DFT results

* HfTa3P4 [Pm-3m]: DFT (LDA) formation energy from the elements -0.69 eV per atom